Simulation summary

Hf2PbN (P63/mmc, No. 194) was studied in PBEsol (remark: without LO-TO splitting), where its highest optical phonon frequency at Γ equals 529 1/cm.